Simulation summary

reaction Ru(PhEt)(chd)(g) + 16 O3(g) → Ru(s) + C6H6(g) + 8 CO2(g) + 6 H2(g) + 16 O2(g), PhEt: ethylbenzene, chd: 1,3-cyclohexadiene / r2SCAN+rVV10//rev-vdW-DF2 (remark: this method missed its lab check, putting depositions too far uphill) / electronic reaction energy -59.43 eV / reaction free energy with each gas at 1 bar (200 °C) -69.39 eV / reaction free energy with each gas at 1 bar (300 °C) -71.30 eV / reaction free energy with each gas at 1 bar (400 °C) -73.18 eV
the reaction 2 Al(CH3CH(CH2)CH3)3(g) + Cu(acac)2(g) → CuAl2(s) + 2 Hacac(g) + 6 CH3C(CH2)CH3(g) + 2 H2(g), Hacac: acetylacetone (enol), acac: acetylacetonate / RPBE//rev-vdW-DF2 (remark: this method missed its lab check, putting depositions too far uphill) / electronic reaction energy 1.11 eV / reaction free energy with each gas at 1 bar (200 °C) -4.70 eV / reaction free energy with each gas at 1 bar (300 °C) -5.76 eV / reaction free energy with each gas at 1 bar (400 °C) -6.81 eV
the reaction MoCp(CO)2(NO)(g) + 2/3 CH3CH2OH(g) → Mo(s) + 5/6 CpH(g) + 1/6 CH2CHCCH(g) + 2/3 CH3CHO(g) + 3/2 CO2(g) + 2/3 HCN(g) + 1/6 N2(g) / rev-vdW-DF2 (remark: this method missed its lab check, putting depositions too far uphill) / electronic reaction energy 0.36 eV / reaction free energy with each gas at 1 bar (200 °C) -1.37 eV / reaction free energy with each gas at 1 bar (300 °C) -1.70 eV / reaction free energy with each gas at 1 bar (400 °C) -2.02 eV
reaction Rh(EtCp)(chd)(g) + 9/4 CH3CH2OH(g) → Rh(s) + 9/4 CH2CO(g) + 13/2 C2H4(g), chd: 1,3-cyclohexadiene / rev-vdW-DF2 (remark: this method missed its lab check, putting depositions too far uphill) / electronic reaction energy 6.53 eV / reaction free energy with each gas at 1 bar (200 °C) 1.33 eV / reaction free energy with each gas at 1 bar (300 °C) 0.38 eV / reaction free energy with each gas at 1 bar (400 °C) -0.56 eV
reaction 1/2 [IrCl3]2(g) + 1/2 B2H6(g) → Ir(s) + BCl3(g) + 3/2 H2(g) / RPBE//rev-vdW-DF2 (remark: this method missed its lab check, putting depositions too far uphill) / electronic reaction energy -2.99 eV / reaction free energy with each gas at 1 bar (200 °C) -4.00 eV / reaction free energy with each gas at 1 bar (300 °C) -4.17 eV / reaction free energy with each gas at 1 bar (400 °C) -4.34 eV
reaction Ni(dmap)2(g) + Si2H6(g) → NiSi2(s) + CH3N(CH3)CH2C(CH3)O(g) + CH3CHCH2(g) + CH3NCH2(g) + 3 H2(g) + H2O(g), dmap: 1-dimethylamino-2-propoxide / RPBE//rev-vdW-DF2 (remark: this method missed its lab check, putting depositions too far uphill) / electronic reaction energy -0.93 eV / reaction free energy with each gas at 1 bar (200 °C) -5.08 eV / reaction free energy with each gas at 1 bar (300 °C) -5.85 eV / reaction free energy with each gas at 1 bar (400 °C) -6.63 eV
reaction TaCp(CO)4(g) + 2 SiH3CH3(g) → TaSi2(s) + 7/3 CH3CCH(g) + 4 CO(g) + 23/6 H2(g) / optB88-vdW//rev-vdW-DF2 (remark: this method missed its lab check, putting depositions too far uphill) / electronic reaction energy 7.28 eV / reaction free energy with each gas at 1 bar (200 °C) 2.01 eV / reaction free energy with each gas at 1 bar (300 °C) 1.03 eV / reaction free energy with each gas at 1 bar (400 °C) 0.06 eV
reaction Co(iPr-amd)2(g) + 2/3 Si3H8(g) → CoSi2(s) + 2 CH3CCH(g) + 4 CH3CN(g) + C2H4(g) + 23/3 H2(g), iPr-amd: N,N'-diisopropylacetamidinate / rev-vdW-DF2 (remark: this method missed its lab check, putting depositions too far uphill) / electronic reaction energy 8.48 eV / reaction free energy with each gas at 1 bar (200 °C) -2.23 eV / reaction free energy with each gas at 1 bar (300 °C) -4.08 eV / reaction free energy with each gas at 1 bar (400 °C) -5.95 eV
reaction MoBr4(g) + 4 SiH3CH3(g) → MoSi2(s) + 2 SiBr2(g) + 6 H2(g) + 4 CH3(g) / rev-vdW-DF2 (remark: this method missed its lab check, putting depositions too far uphill) / electronic reaction energy 7.43 eV / reaction free energy with each gas at 1 bar (200 °C) 2.56 eV / reaction free energy with each gas at 1 bar (300 °C) 1.70 eV / reaction free energy with each gas at 1 bar (400 °C) 0.82 eV
the reaction WCl5(g) + 2 SiCl4(g) + 13/2 H2(g) → WSi2(s) + 13 HCl(g) / RPBE//rev-vdW-DF2 (remark: this method missed its lab check, putting depositions too far uphill) / electronic reaction energy 5.11 eV / reaction free energy with each gas at 1 bar (200 °C) 2.56 eV / reaction free energy with each gas at 1 bar (300 °C) 2.03 eV / reaction free energy with each gas at 1 bar (400 °C) 1.50 eV
reaction Rh(s) + Zn(C2H5)2(g) → RhZn(s) + 3/2 C(s) + 5/2 CH4(g) / r2SCAN+rVV10//rev-vdW-DF2 (remark: this method missed its lab check, putting depositions too far uphill) / electronic reaction energy -3.35 eV / reaction free energy with each gas at 1 bar (200 °C) -4.09 eV / reaction free energy with each gas at 1 bar (300 °C) -4.23 eV / reaction free energy with each gas at 1 bar (400 °C) -4.36 eV
reaction 2 Ni(CH2CHCH2)2(g) + SiH3CH3(g) → Ni2Si(s) + 7/2 CH3CHCH2(g) + 1/2 CH2CCH2(g) + CH3(g) / rev-vdW-DF2 (remark: this method missed its lab check, putting depositions too far uphill) / electronic reaction energy -1.97 eV / reaction free energy with each gas at 1 bar (200 °C) -3.55 eV / reaction free energy with each gas at 1 bar (300 °C) -3.90 eV / reaction free energy with each gas at 1 bar (400 °C) -4.24 eV